Simulation summary

tetragonal O<sub>2</sub>Zr, (100) slab, film thickness 3.6 Å | HSE06 | ionization potential: 7.3 eV